Simulation summary

formula & system & functional & mean Y-O bond length [Å] & mean Y-N bond length [Å] & shortest intermolecular H-H contact [Å] & shortest intermolecular O-H contact [Å] & shortest intermolecular C-C contact [Å] \\
\hline
solid Y(C14H26NO2)3 (C14H26NO2 has SMILES COCCN=C(C=C([O-])C(C)(C)C)C(C)(C)C) & molecular crystal, space group P21/c, 4 formula units per primitive cell, hypothetical packing copied from the Er analogue & rev-vdW-DF2 & 2.317 & 2.444 & 2.08 & 2.46 & 3.32 \\